Q: What does EAM (force field) give for B2 MoW (Pm-3m)?
A: The modulus of rigidity (Hill average) is 137.4 GPa, the VRH Young's modulus is 356.9 GPa, the ΔH_mix from the Im3̄m end members Mo and W is 12.64 meV/atom, the Hill-averaged Poisson ratio is 0.299, the polycrystalline longitudinal sound velocity is 5.723 km s⁻¹ and the vt (polycrystal) is 3.067 km s⁻¹.